α-cristobalite SiO2(101) with 4.9 Cl per nm² and adsorbed BCl3, molecularly adsorbed at 0.61 per nm² by r2SCAN+rVV10 => smallest interatomic distance between non-bonded adsorbate Cl and surface Cl atoms 3.48 Å, largest change in d(B–Cl) from the free to the adsorbed molecule 0.002 Å